Pb4TeS3 (space group Pm-3m)
functional: PBEsol
volume: 27.7 Å³/atom

AlB2-type MgB2 (space group P6/mmm), at 20 GPa
functional: r2SCAN
resistivity times mean free path, ρλ (in the basal plane): 8.050 10⁻¹⁶ Ω m²
resistivity times mean free path, ρλ (along c): 9.421 10⁻¹⁶ Ω m²